DFT results

triclinic Bi₂Pb₂AsPO₁₀ [P1, No. 1] by r²SCAN (remark: doubtful) => hole effective mass mh* harmonically averaged over directions 3.233 m_0
RaBi2O6 [C2/m] by r²SCAN (remark: doubtful) => hole effective mass mh* harmonically averaged over directions 1.853 m_0
rhombohedral AlScY₂O₆ [R3̄, No. 148] by N12 => hole effective mass mh* harmonically averaged over directions 1.033 m_0
Sr2HgAsSb [Cmc21] by TASK => hole effective mass mh* harmonically averaged over directions 0.370 m_0
cubic VCsCl₆ [F4̄3m, No. 216] by r2SCAN+SOC (remark: doubtful) => hole effective mass mh* harmonically averaged over directions 3.080 m_0
triclinic KHSe₃ [P1̄, No. 2] by r²SCAN => hole effective mass mh* harmonically averaged over directions 0.564 m_0
AgZn2GaSe4 [Fmm2] by r2SCAN+D3(BJ) => hole effective mass mh* harmonically averaged over directions 0.305 m_0
monoclinic PtSn₄S₃Se₇ [Cm, No. 8], nanosheet, 2 layers by r2SCAN+rVV10 => hole effective mass mh* harmonically averaged over directions 0.520 m_0
trigonal Zn₂MgP₂ [P3̄m1, No. 164] by r²SCAN => hole effective mass mh* harmonically averaged over directions 0.316 m_0
tetragonal InPt₂Hf₂Sb [I4̄2d, No. 122] by r2SCAN+D3(BJ) => hole effective mass mh* harmonically averaged over directions 0.398 m_0
monoclinic Mg₃S₂Te [Cm, No. 8] by HSEsol => hole effective mass mh* harmonically averaged over directions 0.609 m_0
monoclinic VMgI₄ [P2/m, No. 10] by r2SCAN+D3(BJ) => hole effective mass mh* harmonically averaged over directions 2.478 m_0, maximum spin magnetic moment on a single atom 2.794 μ_B
Y2O2BrI [P4mm], sheet, 2 layers by r2SCAN+D3(BJ)-ATM => hole effective mass mh* harmonically averaged over directions 0.500 m_0
rhombohedral BiInCs₂I₆ [R3̄, No. 148] by r2SCAN+D3(BJ) => hole effective mass mh* harmonically averaged over directions 0.080 m_0
monoclinic InSbS [C2/m, No. 12] by r2SCAN+D4 => hole effective mass mh* harmonically averaged over directions 0.593 m_0
trigonal PbLaCsF₆ [P321, No. 150] by r²SCAN (remark: doubtful) => hole effective mass mh* harmonically averaged over directions 4.130 m_0
monoclinic Ac₄Se₂TeSH₄ [C2/m, No. 12] by r²SCAN => hole effective mass mh* harmonically averaged over directions 1.050 m_0, ΔE_mix vs. P3̄m1 Ac₂SeTeH₂ and P3̄m1 Ac₂SeSH₂ 25.40 meV atom⁻¹
monoclinic SbAs₃Se₈ [Cm, No. 8] by r²SCAN => hole effective mass mh* harmonically averaged over directions 0.268 m_0
Ga8AlInAs2P8 [C2] by r²SCAN => hole effective mass mh* harmonically averaged over directions 0.225 m_0, ΔE_mix vs. Imm2 Ga₄AlAsP₄ and Imm2 Ga₄InAsP₄ -0.667 meV atom⁻¹
C3Sn3Si2 [Cm] by mBEEF => hole effective mass mh* harmonically averaged over directions 0.309 m_0
monoclinic ZrTl₂Se₃ [P2₁/m, No. 11] by r2SCAN+rVV10 => hole effective mass mh* harmonically averaged over directions 0.335 m_0
monoclinic Mo₃W₂S₉Se [Cm, No. 8], nanosheet, 1 layer by LDA => hole effective mass mh* harmonically averaged over directions 2.509 m_0
gamma-PdCl2 [P21/c], sheet, 4 layers by rev-vdW-DF2 => hole effective mass mh* harmonically averaged over directions 1.424 m_0
trigonal ThLi₂Br₆ [P3̄1m, No. 162] by rVV10 (remark: doubtful) => hole effective mass mh* harmonically averaged over directions 1.079 m_0